GeSi2O6 (space group C222) (+1.6% uniaxial strain along [100]) was studied in DFT-PBE, where its atomic volume equals 15 A^3/atom.
Within DFT (r2SCAN), Mn₃Co₆In₂Sb (space group P3̄m1) (remark: doubtful) is found to have a N(E) within ~0.4 eV of EF of 0.621 states/eV per atom.
Within DFT-PBE, WSb₂ (space group Pnnm) is found to have a N(E) within ~0.2 eV of EF of 0.786 states/eV per atom.
MgZn₂O₃ (space group P3m1) was studied in DFT-PBE, where its electron band mass equals 0.22 m_e.
Within DFT (LDA), PtAg (space group P63/mmc) (on the lattice of CoAg) is found to have a Fermi-surface average of vF of 9.169 10⁵ m/s.
AgSe (space group F4̄3m) was studied in DFT-PBEsol, where its atomic volume equals 25 A^3/atom.
ZrSi₂O₆ (space group C222) (shear strain of +3% between the [001] and [100] directions) was studied in PBE0@PBE, where its theoretical minimum vertical band gap equals 7.717 eV.
Within PET-MAD-S 1.6+D3(BJ) (machine-learned potential), Cd₃ZnS₃Se (space group Pm) is found to have an atomic volume of 24 A^3/atom.
Within DFT-PBE, GeCO₄ (space group C2) is found to have an average of the 4 shortest interatomic distances from the Ge site of 1.777 Å.
Within DFT-PBE, ordered Hf₀.₅Ti₀.₅O₂ (space group P2₁/m) ((010) in-plane biaxial strain of -1.2%) is found to have a longest Ti bond length in the first coordination shell of 1.974 Å and a perpendicular strain ε⊥ along the (010) normal of 0.667 %.
Within Stillinger-Weber (force field), ordered ZnS₀.₅Se₀.₅ (space group P3m1) ((0001) in-plane biaxial strain of -4.5%) is found to have an atomic volume of 20 A^3/atom.
Within DFT-PBE, ScBN₂ (space group Pmmn) is found to have a ρ_calc of 3.554 g/cc, a nearest-neighbor distance averaged over all atoms of 1.660 Å, a lattice parameter a of 2.844 Å, a b of 4.795 Å, a unit cell dimension c of 5.741 Å and an average of the 3 shortest interatomic distances from the Sc site of 2.062 Å.